Computed values

V₄Li₅O₈ (F-43m) was studied in DFT-PBE (remark: not the ground state; doubtful), where its D(E) averaged from about 0.4 eV below to about 0.4 eV above E_F equals 0.474 states/eV per atom, its spin polarisation near the Fermi level equals 88.60 % and its highest spin moment of any atom equals 1.996 μB.
Within MS2, Co₃Ta (R-3m) is found to have a D(E) averaged from about 0.4 eV below to about 0.4 eV above E_F of 0.745 states/eV per atom.
Within DFT-PBEsol, In (Cmme) (at 1 GPa) is found to have a D(E) averaged from about 0.4 eV below to about 0.4 eV above E_F of 0.466 states/eV per atom.
CuMg₇O₈ (P2/m) was studied in DFT-PBE, where its D(E) averaged from about 0.4 eV below to about 0.4 eV above E_F equals 0.147 states/eV per atom, its spin polarisation near the Fermi level equals -84.09 % and its highest spin moment of any atom equals 0.596 μB.
Mo₅ZrN₆ (C2/m) (ε_biax = +3% in the (010) plane) was studied in DFT (LDA), where its D(E) averaged from about 0.4 eV below to about 0.4 eV above E_F equals 0.437 states/eV per atom.
Within DFT-PBE, SnGe₇C₄ (Cm) is found to have a D(E) averaged from about 0.4 eV below to about 0.4 eV above E_F of 0.147 states/eV per atom.
Cu₃Ba₂YO₇ (Pmmm) (uniaxial strain ∥ [100]: +3%) was studied in optB88-vdW, where its D(E) averaged from about 0.4 eV below to about 0.4 eV above E_F equals 0.310 states/eV per atom.
GaAgCo (P3m1) (ferromagnetic (10-10) planes stacked antiferromagnetically) was studied in vdW-DF-cx, where its D(E) averaged from about 0.4 eV below to about 0.4 eV above E_F equals 0.934 states/eV per atom, its highest spin moment of any atom equals 0.001 μB and its E − E(FM start) equals 34.60 meV per Co atom.
Within DFT (r2SCAN), CuO (P6₃/mmc) (at 2.5 GPa) (remark: doubtful) is found to have a D(E) averaged from about 0.4 eV below to about 0.4 eV above E_F of 0.850 states/eV per atom.
Within vdW-DF-cx, Sc2Bi2AsCl (P3m1) is found to have a D(E) averaged from about 0.4 eV below to about 0.4 eV above E_F of 0.711 states/eV per atom.
Within DFT (LDA), Fe (I4/mmm) is found to have a D(E) averaged from about 0.4 eV below to about 0.4 eV above E_F of 1.443 states/eV per atom and a highest spin moment of any atom of 1.257 μB. In the lab, Fe (γ (fcc)) shows an ordered moment of 0.7 μB (for Fe, precipitates in fcc copper, 1.5-4.6 K, neutron diffraction).
Within DFT-PBE, Ni₂Co₂RuSi₁₀ (R-3m) (ε_biax = -2% in the (0001) plane) is found to have a D(E) averaged from about 0.4 eV below to about 0.4 eV above E_F of 0.244 states/eV per atom.